Computed values

Within r²SCAN, Sc$_{5}$Ni$_{2}$Al$_{3}$ (Cmcm) is found to have an average volume per atom of 19.1 A^3/atom. MgBe$_{2}$S$_{3}$ (Cc) was studied in r²SCAN, where its κ$_{L}$ along the highest-κ direction at room temperature (r2SCAN, BTE) equals 22.50 W m⁻¹ K⁻¹ and its lattice thermal conductivity enhancement on isotopic purification at room temperature (r2SCAN) equals 2.54 %.